{"formula": "clean molybdenum (110) surface", "case": "tetrakis(dimethylamido)hafnium adsorbed on a full inhibitor layer of trimethoxy(propyl)silane (bound by Si(nPr)(OMe)3 → SiC5H13O2* + CH2O* + ½ H2; 2.0 per nm²), less one molecule per cell,, slab cell with a surface area of 1.54 nm²", "xc": "r2SCAN+rVV10", "shortest distance from the molecule's N to the surface's Mo [Å]": 2.44, "Δz of the precursor's Hf from the undisturbed layer's top heavy atom, positive above it [Å]": -0.8, "net charge of the adsorbed molecule by Bader charge analysis [e]": -0.06}